When ordered PbHgS₁.₅Se₀.₅ (space group P3m1, #156) (on the lattice of Pb2Cd2S3Se) is calculated with GGA-PBEsol, the mean nearest-neighbor separation is 2.651 Å and the ⟨d⟩ from the Hg site to its 4 NNs is 2.588 Å.